Calculated properties

According to r²SCAN+rVV10 on r²SCAN geometries, an Zr atom inserted into amorphous HfO2 (q = +4 e, Fermi level in mid-gap, arithmetic mean over the global-minimum sites of the cells) (remark: not checked against measurements; a learned potential made the glass) has a heat of solution relative to bulk Zr of -4.16 eV and a formation energy with μ_Zr set to the energy of an isolated Zr atom of -10.11 eV.
According to DFT (PBEsol), the band of the Si-O stretch of OH bonded to Si (mixed with the bend of OH bonded to Si; the lower in wavenumber of 2 such; one mode per cell) at the reacting site after the step O-MoCl4* + BEt3 → O-MoEtCl3* + BEt2Cl (earlier: MoCl5 binds at O-H and loses Cl as HCl) on SiO2(101) (α-cristobalite, 4.9 single silanols/nm²) (cell area 1.6 nm²) (remark: the product may have lower forms) has a mean bond length ⟨r⟩ of the stretching bonds of 1.639 Å.
According to HISS, a silicon vacancy close to the interface between an Al2O3 overlayer and 4H-SiC(0001) (4.0 Å into the 4H-SiC from interface 2, the C face, (000-1), of 4H-SiC against Al2O3, at a site bonded to 4 C, Fermi level at the VBM of 4H-SiC, against Si) (remark: one site in one model; the defect moves or rebonds away from this site; not checked against measurements) has a formation energy (q = +2) of 4.02 eV and a formation energy (q = +1) of 5.60 eV.
According to hybrid DFT (HSE06), H_i defect in an MIM stack, Ru(0001)/a-Al2O3/Ru(0001) (3.4 Å from the electrode's outer plane at interface 1, in the amorphous Al2O3, 10.5×10¹³ per cm²) (remark: one site in one model; run without spin) has an electron transfer to the electrode from the defect (QTAIM/Bader), number of electrons of 0.50, a nearest-neighbour distance of the H atom (H–O) of 0.960 Å and a net atomic charge of H from Bader analysis of 0.59 e.
According to r²SCAN molecular dynamics, the recoil ejection of S from the surface of (111)-oriented copper with 6.1 × 10¹⁴ sulfur atoms/cm² added to its bare surface (outermost S atom with 3 S-Cu bonds to the surface, 4.769 eV recoil along the outward surface normal, 0.66 nm² cell, 0 K, single trajectory) has a force on sulfur directed back towards the surface at 10.08 fs of 3.48 eV/Å, a force on sulfur directed back towards the surface at 23.26 fs of 2.64 eV/Å, a force on sulfur directed back towards the surface at 42.09 fs of 1.24 eV/Å, a force on sulfur directed back towards the surface at 67.07 fs of 0.59 eV/Å and a force on sulfur directed back towards the surface at 101.04 fs of 0.26 eV/Å.
According to RPBE//rev-vdW-DF2, H elimination from adsorbed cyclo[CH2CH2CH2CHCH] to adsorbed cyclo[CH2CH2CHCHCH] plus adsorbed H on the Al-terminated NiAl(100) surface has a transition-state energy relative to the adsorbed reactant of 0.98 eV and an apparent activation energy relative to the gas-phase reactant of 0.13 eV.
At the DFT (r2SCAN) level, an In atom (bonded to 6 O; 3.31 Å from the defect) at interstitial H (charge -1; as a hydroxyl; nearest metals Zn at 2.2 Å, In at 2.3 Å, In at 2.4 Å, In at 2.6 Å and Zn at 2.7 Å) in amorphous indium zinc oxide with an atomic In:Zn ratio of 2:1 (remark: not checked against measurements; a learned potential made the glass; it may ionize in a larger cell; metals trap two of the electrons, and in HSE06 such forms are almost never as stable as charge +1; includes a lasting rearrangement of the glass; without the cell's charged background, about 0.2 eV higher per unit of positive charge; with the core hole its sign may differ) shows an In 1s binding energy shift in the initial-state approximation, relative to the In mean in the pristine film of -0.41 eV and a ΔEB(In 1s, initial state) with respect to the same site in the defect-free cell of 0.04 eV.
At the r²SCAN with a full core hole level, an O atom (neighbours Zn at 1.86 Å (which has 4 O), In at 2.04 Å (6 O), In at 2.05 Å (5 O)) in amorphous In-Ga-Zn oxide (In:Ga:Zn = 4:2:3) (defect-free, quenched sample 6, 1 eV broadening, energy scale calibrated to ZnO's measured peak) (remark: such values missed their lab check; a learned potential made the glass) shows an O K-edge absorption threshold (taken at a cross-section of 0.25 Mb) of 531.73 eV, an O K-edge XAS centroid (528–548 eV) of 538.32 eV, an oxygen K-edge absorption peak energy (1st of 4 peaks) of 533.9 eV, a hν at the 2nd of 4 O K-edge absorption maxima of 536.0 eV, an O K-edge absorption peak energy (3rd of 4 peaks) of 538.2 eV and an O K-edge XAS peak position (4th of 4 peaks) of 542.0 eV.
At the DFT (r2SCAN) level, an O atom (bonded to 4 Zn at 1.94 to 2.10 Å) in amorphous gallium zinc oxide with an atomic Ga:Zn ratio of 1:5 (undefected host, quenched structure no. 7) (remark: such values missed their lab check; a learned potential made the glass) shows a ¹⁷O C_Q of 1.75 MHz and an asymmetry parameter of the nuclear quadrupole interaction of 0.70.
At the hybrid DFT (HSE06) level, boron replacing oxygen in Si2ON2 in Cmc21 (Δμi = 0 for all elements, relative to the elemental phases) (remark: not checked against measurements) shows a formation energy in the -3 charge state with the Fermi level at the valence band maximum of 23.82 eV.
At the r²SCAN on HSE06 geometries level, Mg on Ge's site in α-quartz GeO2 in P3121 (charge +2, spin 2, about C1 symmetry, nucleus: O with 1 Ge at 1.80 Å, with the most spin) (remark: a lower, rearranged state exists; the ground state is unsure) shows a ¹⁷O NQCC of -13.8 MHz and a net spin within the atom's Voronoi cell of 1.075 electrons.
At the TASK level, an ordinary bond between two As atoms in the near-interface region of Al2O3 on (001)-oriented, As-terminated GaAs (at a depth of 1.0 Å in GaAs, measured from interface 1 between its upper As-terminated (001) face and Al2O3) (remark: one site in one model; the same calculation in HSE06 missed its lab check) shows an energy of the 0/-1 transition level relative to the valence-band edge of GaAs of 1.32 eV.